crystal	symmetry	system	theory	result
Pt3TeS3Se2	#8	-	r²SCAN-L	density of states within about 0.2 eV of the Fermi level 0.125 states/eV per atom
Sc4InSiC2	#187	using the Sc4InGeC2 cell parameters	DFT-HSE06	density of states within about 0.2 eV of the Fermi level 0.212 states/eV per atom
Ti3Au	#123	+2% biaxial strain in (001), no Poisson relaxation	SCAN	density of states within about 0.2 eV of the Fermi level 1.023 states/eV per atom; mean Fermi velocity 2.035 10⁵ m/s
K2MoCl4Br2	I4/mmm	-	DFT-PBEsol	density of states within about 0.2 eV of the Fermi level 0.555 states/eV per atom; spin polarisation near the Fermi level 100 %; largest spin moment on one atom 1.423 μB
Mn (elemental manganese)	#166	biaxial ε∥ = -1%, (0001) plane	DFT (LDA)	density of states within about 0.2 eV of the Fermi level 1.341 states/eV per atom; mean Fermi velocity 3.160 10⁵ m/s; energy relative to the unstrained cell 4.159 meV/atom; mean in-plane stress, positive in tension -6.694 GPa
TiVZn4	P4/mmm	-	rev-vdW-DF2	density of states within about 0.2 eV of the Fermi level 0.635 states/eV per atom
VNb4	#12	-	SG4	density of states within about 0.2 eV of the Fermi level 1.524 states/eV per atom
TaCu2Al	#123	using the TaRh2Al cell parameters	DFT-PBEsol	density of states within about 0.2 eV of the Fermi level 0.511 states/eV per atom